First-principles data

crystal	case	functional	remark	zero-point shift in the energy of the molecular precursor state at the bond (free gas and empty glass as reference) [eV]	zero-point energy (ZPE) contribution to the transition state energy, referenced to the isolated molecule and the empty glass [eV]	ZPE correction to the reaction energy (relative to the free gas and the empty glass, by-product removed to the gas phase) [eV]
Si₂₇C₁₈O₄₅H₅₄ model of organosilicate glass (SiCOH) with a methyl-to-silicon ratio of 2:3	reaction Si-CH3 + HF → Si-F + CH4 of one molecule with one Si-CH3 bond, one bond chosen for product stability, 1.84 Å long, coordination 3 O + 1 C at the attacked Si and 3 H + 1 Si at the leaving C, angles to the bond at that C 107°, 112°, 113°	r²SCAN+rVV10	the glass is a bond-switching model	0.08	-0.02	0.02
hydrogenated amorphous silicon carbonitride (SiCN:H) with 39% H (modelled as Si36N22C28H54)	reaction Si-H + HCl → Si-Cl + H2 of one molecule with one Si-H bond, at one 1.5 Å bond picked for a low product, with the attacked Si bonded to 1 H, 1 N and 2 C, and the leaving H to 1 Si	r²SCAN+rVV10	the glass is a bond-switching model	0.03	0.01	-0.10